DFT results

C adatom on the hollow site with a dangling bond and three Si back-bonds, near the SiO<sub>2</sub> interface on polar 4H-SiC faces (model 3), 0.5 Å into the amorphous SiO2 from interface 1, the Si face, (0001), of 4H-SiC against SiO2, total charge 0, reaction: C• + H2 → C-H + H | RPBE (remark: one path at one site in one model; the products have a lower arrangement; the same calculation in HSE06 missed its lab check) | energy of the final state relative to the neutral dangling bond alone and H2 in the gas: 0.47 eV